First-principles data

formula & space group & case & functional & remark & isotropic ³¹P hyperfine coupling a [MHz] & axial ³¹P hyperfine coupling b (A∥ = a + 2b) [MHz] \\
\hline
zinc-blende GaP & F-43m & Si on P's site, charge 0, spin 1/2, about Cs symmetry, nucleus: P with 4 Ga at 2.35 to 2.38 Å, 3.84 Å from the atom with the most spin & DD-PBE0 on HSE06 geometries & probably depends on the cell's size; sensitive to the k-mesh; the isotropic part lacks core polarization & 8.97 & 11.0 \\